DFT results

cubic Mg3ZnTe4 (P-43m), +2% biaxial strain in the (111) plane; PET-OMat-S+D3(BJ) (machine-learned potential); total energy per atom referenced to zero strain: 5.396 meV/atom; average in-plane stress (tensile positive): 1.332 GPa
cubic CsKPtF6 (F-43m), +1% uniaxial strain along [111]; PBE; total energy per atom referenced to zero strain: -0.003 meV/atom; uniaxial stress (+ tensile, − compressive): -0.018 GPa
cubic WO3 (Pm-3m), +1.6% biaxial strain in the (110) plane, other dimensions held; PBE+rVV10L; total energy per atom referenced to zero strain: 11.19 meV/atom; average in-plane stress (tensile positive): 8.156 GPa
orthorhombic K2GeAs2 (Ibam), +2% biaxial strain in the (001) plane; MACE-MPA-0 (machine-learned potential); total energy per atom referenced to zero strain: 4.190 meV/atom; average in-plane stress (tensile positive): 0.998 GPa